Calculated properties

Formula, Space group, Case, Theory, Remark, Calculated bandgap energy [eV], experiment
Ag2SiS3, "Cc, no. 9", at 4 GPa, r2SCANh, -, 2.70, -
La2RhGa, "P4/mmm, no. 123", -, PBEsol, -, 0.00, -
ZrSn2S2Se4, P3m1, -, r2SCAN+rVV10, -, 0.56, -
ZnPbSn2P3Sb, P1, -0.5% biaxial strain in the (100) plane, PBEsol, -, 0.00, -
ordered K0.25Na0.25Li0.5BeSb, "C2/m, no. 12", -, PBEsol, -, 0.72, -
Li2CdSiSeS2Te, P1, -, LDA, -, 1.45, -
strontium metatantalate (SrTa2O6), "C2/m, no. 12", -, HISS, -, 6.62, SrTa2O6 (phase not stated): band gap = 4.4 eV (powder)
Mo2CuGa, "Pmmm, no. 47", -, HSE06, -, 0.00, -
CaPdRuSiGe, "C2221, no. 20", -, rMS-RPBEl, -, 0.00, -
Mg3BN3, P4/mmm, -, HSE06, -, 1.25, -
ordered In1.5Al0.5S3, "Cm, no. 8", "[100], [010] shear strain component = +1.2%", LDA, "doubtful: the cells may differ in a second way, such as a distortion that only some of them made, so their differences needn't come from the stated change", 0.56, -
SrLaAsS, R3m, +5.4% shear strain between [11-20] and [0001], PBEsol, -, 0.55, -